1. YInI6, neutral iodine monovacancy in a sheet, 32-atom cell, from the pure elements: SevenNet-l3i5 (machine-learned potential) defect formation energy 1.11 eV
2. tetragonal Ca2Cu3NiAs4 in P-4m2, #115, neutral copper monovacancy (5-fold site), 30-atom cell, from the pure elements: HSE (remark: doubtful: it includes the strain energy of another functional's geometry) defect formation energy 0.35 eV